* clean W(110) surface, reaction [C11H19O2]* + Hf(NMe2)4 → NMe2* + [C11H19O2]Hf(NMe2)3* (Hf(NMe2)4 = tetrakis(dimethylamido)hafnium) at a full inhibitor layer of 2,2,6,6-tetramethyl-3,5-heptanedione (enol) (bound by Hthd → C11H19O2* + ½ H2; 1.3 per nm²), cell footprint 1.48 nm², gas pressure set to 10 Pa: transition-state theory on r2SCAN+rVV10 (remark: not checked against measurements; from a constrained structure, not a true saddle; with estimated vibrations) log10 of the prefactor of the reaction from the adsorbed state in s⁻¹ at 250 °C 8.5, log10 k<sub>fwd</sub> (k<sub>fwd</sub> in s⁻¹, adsorbed reactant) at 250 °C -38.9
* bare Ru(0001), reaction [C2H3O2]* + Ta(NMe2)5 → NMe2* + [C2H3O2]Ta(NMe2)4* (Ta(NMe2)5 = pentakis(dimethylamido)tantalum) at a full inhibitor layer of acetic acid (bound by AcOH → C2H3O2* + ½ H2; 7.6 per nm²), less one molecule per cell,, 1.57 nm² cell, gas at 10 Pa: transition-state theory on r2SCAN+rVV10 (remark: not checked against measurements; from a constrained structure, not a true saddle; with estimated vibrations) log10 of the prefactor of the reaction from the adsorbed state in s⁻¹ at 250 °C 9.0, log10 k<sub>fwd</sub> (k<sub>fwd</sub> in s⁻¹, adsorbed reactant) at 250 °C -20.0
* a-Si<sub>3</sub>N<sub>4</sub> surface bearing 4.3 NH<sub>2</sub> groups and 4.3 NH groups per nm², reaction [C5H7O2]* + WCl5 → Cl* + [C5H7O2]WCl4 at a full inhibitor layer of acetylacetone (enol) (bound by Hacac + NH2* → C5H7O2* + NH3; 3.4 per nm²), less one molecule per cell,, cell footprint 1.16 nm², gas pressure set to 10 Pa: transition-state theory on r2SCAN+rVV10 (remark: not checked against measurements; its edge-sharing tetrahedra may be unusually reactive; one patch of a glass that a learned potential made; the slab has a lower form; with estimated vibrations) log10 of the prefactor of the reaction from the adsorbed state in s⁻¹ at 400 °C 13.2, log10 k<sub>fwd</sub> (k<sub>fwd</sub> in s⁻¹, adsorbed reactant) at 400 °C -13.6
* amorphous Al<sub>2</sub>O<sub>3</sub> with 7.2 OH/nm², reaction EtSH → SEt* + H* (by S-H scission; EtSH = ethanethiol), cell footprint 1.11 nm², gas pressure set to 10 Pa: transition-state theory on r2SCAN+rVV10 (remark: this method missed its lab check on sticking probabilities; one patch of a glass that a learned potential made; the slab has a lower form; with estimated vibrations) log10 of the prefactor of the reaction from the adsorbed state in s⁻¹ at 250 °C 12.1, log10 k<sub>fwd</sub> (k<sub>fwd</sub> in s⁻¹, adsorbed reactant) at 250 °C 6.6
* amorphous SiO<sub>2</sub> with 4.1 OH/nm², reaction O-[C4H12NSi]* + Ru(EtCp)2 → O-Ru(EtCp)* + [C4H12NSi]EtCp (Ru(EtCp)2 = bis(ethylcyclopentadienyl)ruthenium) at a full inhibitor layer of bis(dimethylamino)dimethylsilane (bound by SiMe2(NMe2)2 + H* → SiC4H12N* + C2H7N; 2.1 per nm²), less one molecule per cell,, cell footprint 1.45 nm², gas pressure set to 10 Pa: transition-state theory on r2SCAN+rVV10 (remark: not checked against measurements; a higher saddle may lie on the way; an unconfirmed saddle; one patch of a glass that a learned potential made; the reference layer relaxed to a lower form; the slab has a lower form; with estimated vibrations) log10 of the prefactor of the reaction from the adsorbed state in s⁻¹ at 250 °C 11.1, log10 k<sub>fwd</sub> (k<sub>fwd</sub> in s⁻¹, adsorbed reactant) at 250 °C -27.6